A neutral As vacancy (site 3 of 3) in rhombohedral ordered AlP<sub>0.4</sub>As<sub>0.6</sub> in R3m (vs. pure elements, 40 atoms/cell) was studied in DFT-PBEsol, where its formation enthalpy equals 3.70 eV.

The (100) surface of Ca2CuO2Cl2 in I4/mmm (3.8 Å film) was studied in DFT-PBEsol, where its density of states within about 0.2 eV of the Fermi energy equals 0.205 states/eV per atom.

Within DFT-PBE, the (111) surface of L12 Fe3Pd in Pm-3m (4.3 Å film) is found to have a total magnetic moment per atom of 2.32 Bohr magnetons per atom.

The (100) surface plane of tetragonal ZrO<sub>2</sub> (d<sub>slab</sub> = 7.2 Å) was studied in DFT-PBE (remark: doubtful: it includes the strain energy of another functional's geometry), where its specific surface energy equals 0.99 J m⁻². In the lab, ZrO2 (tetragonal, P42/nmc) shows a mean surface energy of 0.9 J/m² (nanostructure, surface enthalpy, nanocrystalline samples, area from XRD crystallite size, oxide melt solution calorimetry).